Computed values

With PBEsol, Reuss's bound at 300 K, we obtain for CaBe2Ge2-type PrIr2Si2 a Reuss-averaged bulk modulus at 300 K (PBEsol) of 180 GPa.
Calculations on BaSnTe2 [R-3m, No. 166] with r2SCAN+rVV10, averaged at 300 K yield a mean hole effective mass mh* of 0.56 m_e.
With DFT (r2SCAN), we obtain for LaBiNb2O8 [P2, No. 3] a calculated band gap of 3.1 eV.
With hybrid DFT (HSE06), we obtain for BaGeP2 [I-42d, No. 122] a calculated smallest direct gap of 1.44 eV.
With HSE06+D3, we obtain for SbPS4 [C2221] a calculated smallest direct gap of 2.62 eV and a ρ_calc of 3.23 g/cm3.
With DFT (r2SCAN), we obtain for o'-phosphorus pentoxide a ΔEf of -2.1 eV/atom. Measurements on P4O10 (hexagonal, R3c) find a formation enthalpy of -2984 kJ/mol, or -2.2091 eV/atom (298.15 K, relative to white P).
With DFT (r2SCAN), we obtain for SrAuSb [P63/mmc] a ΔEf of -1.0 eV/atom.
With HSE06 with spin-orbit coupling, we obtain for Bi2InAlSe5 [R3m, No. 160] a fraction of the CBM spin texture along a single axis (HSE06) of 50 %, a CBM spin splitting (HSE06) of 42 meV, a HSE06 band-gap energy (SOC included) of 0.15 eV, a VBM spin splitting (HSE06) of 33 meV, a HSE06 Rashba coefficient αR at the CBM of 1.06 eV Å and an overall weight of one spin axis in the CB-edge spin texture with the HSE06 hybrid functional of 50 %.
With DFT (r2SCAN), we obtain for V2O5 [Pmc21] a Debye sound velocity of 2.74 km s⁻¹, a fastest elastic wave speed in any crystal direction of 7.66 km s⁻¹, a minimum sound velocity over all directions of 1.69 km s⁻¹, a characteristic acoustic impedance of the polycrystalline material of 14.2 MRayl and an amorphous limit of the lattice thermal conductivity at 300 K from the Cahill model of 0.88 W m-1 K-1.
With r2SCAN's bands fitted to HSE06's (with spin-orbit coupling), we obtain for sulvanite-type copper tantalum selenide (temperature: 300, bands: hse06, carriers: electrons, doping: 19) a HSE06+SOC band gap of the bands used of 2.49 eV.
With DFT (r2SCAN), we obtain for SbAs3Te6 [P3m1, No. 156] an electron band mass of 0.12 m_e.
Calculations on RhSbAs [P21/c, No. 14] with hybrid DFT (HSE06) yield a calculated band gap of 0.6 eV. In the lab, it shows a band gap of 0.4 eV (ceramic, 300 to 500 K, approximate thermal gap, sintered sample, resistivity vs temperature).